WNbS2Se2 in Cm was studied in r2SCAN+D3(BJ)-ATM (remark: doubtful: it includes the strain energy of another functional's geometry), where its formation energy per atom equals -0.95 eV per atom. The (100) face of Ti2Hf in C2/m (9.7 Å thin film) was studied in PET-MAD-S 1.6 (machine-learned potential), where its E_surf equals 1.87 J m-2. Within DFT (LDA), the Ni_Ag defect (site 1 of 3) in Sn2Cu3Ag3 in Pm (with 16.7% nickel) is found to have a near-Fermi-level density of states (DOS, window half-width ≈ 0.4 eV) of 0.280 states/eV per atom. The (110) face of SnSeS in Imma (13.5 Å thin film) was studied in HSE06@PBE, where its ionisation energy equals 6.42 eV. As substituting for P in GaInP2 in C2/m (1 in 18) was studied in DFT-PBE, where its substitution energy equals -0.03 eV. Within DFT-r2SCAN, the neutral Va_Mo defect in Mo2Zr in I41/amd (24-atom simulation cell, -0.8% equibiaxial strain parallel to (001)) is found to have a near-Fermi-level density of states (DOS, window half-width ≈ 0.4 eV) of 0.791 states/eV per atom. The (10-10) face of NiAs-type manganese antimonide in P63/mmc (7.1 Å thin film) was studied in PET-OMat-S (machine-learned potential), where its E_surf equals 0.77 J m-2. La2ScInO6 in P21/c was studied in SevenNet-0 (machine-learned potential), where its K0 equals 141 GPa. Within MACE-MPA-0 (machine-learned potential), a neutral H interstitial in NbWTe4 in P-6m2 (24-atom cell, from the pure elements) (remark: doubtful: it includes the strain energy of another functional's geometry) is found to have a defect formation energy of -0.51 eV. The Ge_In defect in InSc3N4 in I4/mmm (1-in-4 replacement) was studied in DFT-PBEsol, where its a-axis lattice constant equals 4.489 Å, its c-axis length equals 9.029 Å, its ⟨dNN⟩ (dopant site, 6-fold coordination) equals 2.189 Å and its relative change in volume per atom equals -1.292 %. Within DFT-PBE, Sn3CGe2 in P3m1 is found to have a volume per atom of 25.3 A^3/atom. A nanosheet of SnPbSe2Te in R3m (2-layer slab) was studied in r2SCAN+rVV10, where its near-Fermi-level density of states (DOS, window half-width ≈ 0.2 eV) equals 0.292 states/eV per atom.